DFT results

| crystal | space group | system | theory | electron affinity (EA) [eV] |
|---|---|---|---|---|
| BaMgO2 | #62 | (010) face, t_film = 8.7 Å | hybrid DFT (HSE06) | 1.23 |